Calculated properties

Compound; Symmetry; System; Functional; Remark; Surface energy γ [J m-2]
Fe3AlSi2; P4/mmm; (110) surface, 7.8 Å film; MACE-MPA-0 (machine-learned potential); -; 1.82
Ag2H2F5 (010) surface; Immm, No. 71; d_slab = 4.8 Å; r2SCAN+SOC; doubtful: it includes the strain energy of another functional's geometry; 0.17